DFT results

r²SCAN run on magnesium monoxide (MgO), B_{Mg}–B_{Mg} center, charge +2, Ci symmetry, local vibrational mode: the 4th highest of 8, shared by the defect's B and B finished: vibration angle from a ⟨110⟩ direction for one of the two defect B atoms = 15 °